Computed values

Within DFT (PBE), Vac_Ti^× (site 3 of 4) in TiSiC2 in P3m1 (48-atom cell) is found to have an average outward relaxation of the first-neighbor shell around the defect of 0.096 angstrom and a maximum atomic displacement in the host lattice of 0.256 angstrom.

Within DFT (r2SCAN), the Ti5VN6(100) surface in C2/m (6.3 Å film) is found to have a work function of 2.77 eV.

Within hybrid DFT (HSE06), Mo3WS4Se4 in R3m is found to have a computed minimum vertical band gap of 2.017 eV.

Within DFT (PBE), PdPt3Ge4 in Pm (remark: doubtful: it includes the strain energy of another functional's geometry) is found to have an E_f of -0.45 eV/atom.

Within DFT (PBE), the scheelite hafnium germanate(001) surface (10.6 Å film) is found to have a valence band maximum below the vacuum level of 7.53 eV.

Within DFT (PBE), the MgZrSb2(11-20) surface in R-3m (6.0 Å film) is found to have a work function of 4.19 eV.

Within DFT (PBE), a neutral As vacancy (next to 1 Al and 3 Ga) in Ga2AlAs3 in P3m1 (24-atom cell) is found to have an average outward relaxation of the first-neighbor shell around the defect of -0.175 angstrom and a maximum atomic displacement in the host lattice of 0.427 angstrom.

Si_Al in MgInAlO4 in R3m (1 in 4) was studied in PBE+D3 (remark: doubtful: it includes the strain energy of another functional's geometry), where its ΔE_sub equals 2.54 eV.

Ga2AlN2P in Cm was studied in DFT (PBE), where its V/N equals 14.2 Å3/atom.

the antifluorite lithium selenide(111) surface in Fm-3m (6.9 Å film) was studied in DFT (PBEsol), where its mean nearest-neighbour distance equals 2.535 angstrom, its distance between the top and bottom atomic planes of the slab equals 4.802 angstrom and its minimum nearest-neighbour distance equals 2.515 angstrom.

Within DFT (PBE), a (100)-oriented slab of WMoSi4 (about 8 Å thick ({001} on the underlying tetragonal axes), with Al for the outermost Si) is found to have a work function of 3.30 eV.

Within PBE0@PBE, the Na2PtH6(110) surface in Fm-3m (10.2 Å film) is found to have a computed minimum vertical band gap of 5.422 eV.

The (010) surface of In2AlGaP4 in Cm (4.0 Å film) was studied in DFT (r2SCAN), where its mean nearest-neighbour distance equals 2.344 angstrom, its distance between the top and bottom atomic planes of the slab equals 2.676 angstrom and its minimum nearest-neighbour distance equals 2.282 angstrom.

Within DFT (PBEsol), Y2ScInN4 in R-3m is found to have a directionally averaged hole effective mass (harmonic mean) of 0.545 mₑ, a shear modulus (VRH average) of 108.6 GPa, a Hill Young's modulus EH of 271.5 GPa, an elastic tensor component C11 of 347.5 GPa and an elastic tensor component C12 of 106.4 GPa.

Within DFT (r2SCAN), S_P (site 1 of 3) in Al2PAs in Pm (8.33% S) is found to have a lattice constant a of 6.823 angstrom, a lattice parameter b of 3.932 angstrom, a c lattice constant of 9.644 angstrom, a mean dopant-site bond length (CN = 4) of 2.461 angstrom and a relative change in volume per atom of -0.360 %.

Sn_In in InGa3Se3S in P3m1 (1 in 4) was studied in DFT (LDA), where its computed widest DOS gap near the Fermi level EF equals 0.364 eV and its computed highest occupied to lowest unoccupied eigenvalue gap equals 0.000 eV.